Simulation summary

Nb2VMo (Fm-3m), (110) surface, 8.9 Å film; r2SCAN meta-GGA; density of states within about 0.2 eV of the Fermi energy 1.126 states/eV per atom